Computed values

| Formula | Case | Functional | Remark | Result |
|---|---|---|---|---|
| C interstitial near the nitrided SiO2/4H-SiC interface on the polar (0001) and (000-1) faces | 5.5 Å into the amorphous SiO2 from interface 1, the Si face, (0001), of 4H-SiC against nitrided SiO2, bonded to 1 O + 1 Si at charge +2, bonded to 1 O + 2 Si at charge -1 | DFT-HSE06 | one site in one model; the defect moves or rebonds away from this site; this method missed its lab check | A_iso(C-13) at the site of maximum spin density, q = -1 58.7 MHz |
| C_O with added H near the a-Al2O3/a-In3GaZn2O8 interface | 0.3 Å into the amorphous Al2O3 from interface 1 | DFT-HSE06 | one site in one model; this method missed its lab check | A_iso(C-13) at the site of maximum spin density, q = +2 109.3 MHz |